First-principles data

Within r2SCAN+U, monoclinic MoCrO4Cl (C2/m) is found to have a distance to the next valence band of its spin of 0.13 eV.
Within r2SCAN+rVV10, vacancy-ordered double perovskite RuCs2Br6 is found to have a distance to the next valence band of its spin of 0.50 eV.
cubic UGdSr2O6 (Fm-3m) was studied in r2SCAN+U, where its distance to the next valence band of its spin equals 1.15 eV and its distance to the valence top of the other spin equals 1.48 eV.
Within r2SCAN+rVV10, triclinic MnKSe2 (P-1) is found to have a distance to the next valence band of its spin of 0.10 eV.
Within r2SCAN+U, Mn4(PO4)3 (P-1) is found to have a distance to the next valence band of its spin of 0.00 eV.
Within r2SCAN+U, monoclinic V2SbP3O12 (C2/c) is found to have a distance to the next valence band of its spin of 0.01 eV.
olivine-type SnMn2Se4 was studied in r2SCAN+rVV10, where its distance to the next valence band of its spin equals 0.18 eV.
monoclinic PuSrLiO5 (C2/c) was studied in r2SCAN, where its distance to the next valence band of its spin equals 0.17 eV.
Within r2SCAN+U, tetragonal CrNiTl2F6 (I4/mmm) is found to have a distance to the next valence band of its spin of 1.04 eV.
Within r2SCAN+U, monoclinic MgNiTe2O6 (C2/c) is found to have a distance to the next valence band of its spin of 0.12 eV.
Within r2SCAN, triclinic RuRb2Br2F4 (P-1) is found to have a distance to the next valence band of its spin of 0.01 eV.
Within r2SCAN, tetragonal SrAl2Cm2O7 (I4/mmm) is found to have a distance to the next valence band of its spin of 0.11 eV.
Within r2SCAN+U, monoclinic Fe10O9F11 (Pm) is found to have a distance to the next valence band of its spin of 1.19 eV and a distance to the valence top of the other spin of 0.88 eV.
Within r2SCAN+rVV10, tetragonal ordered Cs0.5K0.5EuBi (P4mm) is found to have a distance to the next valence band of its spin of 0.00 eV and a distance to the valence top of the other spin of 0.91 eV.
rhombohedral UCsI6 (R-3) was studied in r2SCAN+U, where its distance to the next valence band of its spin equals 0.00 eV.
Within r2SCAN+rVV10, monoclinic U2CeCs3S6 (C2/m) is found to have a distance to the next valence band of its spin of 0.00 eV.
monoclinic CoSrAs2O7 (P21/c) was studied in r2SCAN+U, where its distance to the next valence band of its spin equals 0.00 eV.
CaY2MoO6 (P1) was studied in r2SCAN+U, where its distance to the next valence band of its spin equals 0.01 eV.
Within r2SCAN+U, cubic VLiK2Cl6 (Fm-3m) is found to have a distance to the next valence band of its spin of 0.01 eV.
monoclinic PdBaKF6 (Cm) was studied in r2SCAN, where its distance to the next valence band of its spin equals 1.01 eV.
monoclinic Pa2MnCdO8 (C2) was studied in r2SCAN, where its distance to the next valence band of its spin equals 0.16 eV.
orthorhombic YFeO3 (Pnma) was studied in r2SCAN+U, where its distance to the next valence band of its spin equals 0.00 eV.
Within r2SCAN+U, Mg14NiMnO16 (P4/mmm) is found to have a distance to the next valence band of its spin of 0.14 eV.
Sr2NpHfO6 (C2/m) was studied in r2SCAN, where its distance to the next valence band of its spin equals 0.00 eV.
monoclinic Na3FeSiO7B (P21/m) was studied in r2SCAN+U, where its distance to the next valence band of its spin equals 0.01 eV.
monoclinic Co2La3CaO8 (Cm) was studied in r2SCAN+U, where its distance to the next valence band of its spin equals 0.27 eV.
monoclinic RuNiS4 (P21/c) was studied in r2SCAN, where its distance to the next valence band of its spin equals 0.23 eV.
orthorhombic CrScZnS4 (Imma) was studied in r2SCAN, where its distance to the next valence band of its spin equals 0.01 eV.
MnGa2TeS3 (P1) was studied in r2SCAN, where its distance to the next valence band of its spin equals 0.16 eV.
monoclinic RuLaO4F (C2/m) was studied in r2SCAN, where its distance to the next valence band of its spin equals 0.09 eV.
Within r2SCAN+rVV10, orthorhombic FeCaBaSe3 (Cmcm) is found to have a distance to the next valence band of its spin of 0.86 eV.
Within r2SCAN+rVV10, trigonal OsAgLiBr6 (P-31c) is found to have a distance to the next valence band of its spin of 0.34 eV.